DFT results

Crystal, Space group, System, Method, Remark, Result
triclinic Sc15In16HfS48 (scandium indium hafnium sulfide), P1, -, HSE06+D3, -, magnetic moment 0.00 μB per atom
La2BiTe, I41/amd, -, r2SCAN+rVV10, 96% if the elements aren't told apart, share of the equilibrium shape on its main form of face 63 %
tetragonal Sm-Zn compound SmZn12, I4/mmm, (100) face, r2SCAN meta-GGA, -, surface energy 1.18 J/m²
orthorhombic Nb-Au compound Nb4Au, Fmmm, (001) face, r2SCAN meta-GGA, -, surface energy 1.69 J/m²
In2SnO5, Pnnm, -, r2SCAN meta-GGA, -, "electrons' distance to the next band at their edge 2.66 eV; holes' least distance to the next band, among the states near their edge 0.00 eV; hole mass in the lightest direction 0.71 mₑ; hole mass in the heaviest direction 17.99 mₑ; distance from the holes' edge to the other spin's 0.00 eV; holes' distance to the next band at their edge 0.00 eV"
triclinic Bi17Sc6SbO36, P1, -, r2SCANh, -, magnetic moment 0.00 μB per atom
orthorhombic Mn2Co2GeSi, Pmc2_1, -, r2SCAN meta-GGA, -, volume 12.5 Å³ per atom
monoclinic CaGe4O9, C2, -, a search for surface states (r2SCAN), may differ on a face or cut of like energy, computed reach of empty surface states into the gap 0.00 eV; computed reach of filled surface states into the gap 1.10 eV; computed part of the gap that surface states fill 1.10 eV